Computed values

Ta2Cr2AlC3 (space group P63/mmc), -0.5% biaxial strain parallel to (0001) / PBEsol / a 3.009 Å / unit-cell edge length c 22.76 Å / density 9.841 g/cm³ / avg. NN distance r_NN 2.142 Å / minimum first-shell coordination distance d_min of C 1.956 Å / longest C bond length in the first coordination shell 2.206 Å
Zr2SnTiTe8 (space group C2/m), -1.5% biaxial strain parallel to (001) / r2SCAN+D3(BJ) / a 13.70 Å / unit-cell parameter b 7.915 Å / unit-cell edge length c 8.284 Å / density 6.088 g/cm³ / avg. NN distance r_NN 2.837 Å / minimum first-shell coordination distance d_min of Ti 2.784 Å